Calculated properties

r²SCAN gives B7N2P2As3 (Cm) a hole eff. mass (directional harmonic avg.) of 0.285 mₑ. HSE06+D3(BJ) predicts that C₂H₆Cd (#14) (2 GPa) (remark: without LO-TO splitting) has a highest-frequency Γ mode without LO–TO splitting of 3187 cm-1.